First-principles data

Compound, Theory, Remark, Index of refraction at 1550 nm
amorphous GeTeS (atomic ratio Ge:Te:S = 30:20:50), r²SCAN with HSE06's shift, a learned potential made the glass, 2.483
"amorphous As–Sb–Se (25 at.% As, 26 at.% Sb and 49 at.% Se)", r²SCAN with HSE06's shift, a learned potential made the glass, 3.384
amorphous SiTe (atomic ratio Si:Te = 40:60), r²SCAN with HSE06's shift, a learned potential made the glass, 3.039
"amorphous In–As–Te–Se (6 at.% In, 10 at.% As, 76 at.% Te and 8 at.% Se)", r²SCAN with HSE06's shift, a learned potential made the glass, 4.546